1. amorphous form of InGaZnO4, O atom (bonded to 1 In, 1 Ga and 2 Zn; 3.08 Å from the defect) at an O vacancy (charge 0; the missing O was bonded to 2 In, 1 Ga and 1 Zn; nearest metals In at 1.8 Å, Zn at 1.9 Å, Ga at 2.2 Å, In at 2.7 Å and Zn at 3.2 Å): HSE06 on r2SCAN geometries (remark: such values missed their lab check; a learned potential made the glass; the sign means little, as η is near 1) oxygen-17 quadrupolar coupling C_Q 2.25 MHz